Computed values

With HSE06 hybrid DFT, we obtain for SrCa3Au2Sb2 (space group P-4m2) a computed energy gap of 0.4 eV.

Calculations on CsScS2 (space group R-3m) with DD-PBE0 yield a computed energy gap of 2.9 eV.

Calculations on Mn3ZnC (space group Pm-3m) ((110) in-plane biaxial strain of -1.2%) with HSE06 hybrid DFT yield a computed energy gap of 0.0 eV.

With HSE06 hybrid DFT, we obtain for SrSc2O4 (space group Ama2) ((010) in-plane biaxial strain of -0.5%) a computed energy gap of 4.9 eV.

With OFR2, we obtain for Mg4Rh2SnGe (space group P-6m2) a computed energy gap of 0.0 eV.

Calculations on Co3Al2B2 (space group Cmmm) with DFT (PBEsol) yield a computed energy gap of 0.0 eV.

With HSE06 hybrid DFT, we obtain for Ag2BiGaS4 (space group I-4) (on the lattice of Ag2BiGaSe4) a computed energy gap of 2.2 eV.

With optB88-vdW, we obtain for KSnFI2 (space group P21/m) a computed energy gap of 2.4 eV.